Calculated properties

At the r2SCAN-D4/SMD//B3LYP-D4 level, aqueous Si–N bond cleavage by H2O, assisted by H3PO4, in the hydrogen-rich nitride or polysilazane cluster model SiH3-NHSiH3 (3 further explicit waters, etchant at 1 mol/L, associative path) (remark: this method missed its lab check; in ωB97M-V/SMD it lies below a neighboring minimum, so is no barrier from that side) shows a free energy of the second transition state (Si–N bond breaking and hydrogen transfer) with respect to the isolated reactants at 25 °C of 15.1 kJ/mol.